r2SCAN molecular dynamics predicts that the recoil ejection of HfCl from the surface of rearranged form of bare monoclinic HfO2(001), then modified (added HCl: 0.9 per nm²) (outward-normal kick to the whole HfCl group incl. shared ligands, 5 Hf-O and 1 Cl-Hf bonds to the surface, Hf 1.97 Å below the highest atom, 1.06 nm² cell, 0 K) (remark: not checked against measurements; it probably comes clear as an ion, and the cost of making it neutral is counted; may be off, as the trajectory didn't conserve energy well; it passes close to another atom; a weaker kick sends it skimming sideways, and might free it in the end; the threshold for a recoil of one of its atoms alone could be quite different) has a threshold recoil energy at which the Hf leaves as HfClO2 of 18.7 eV.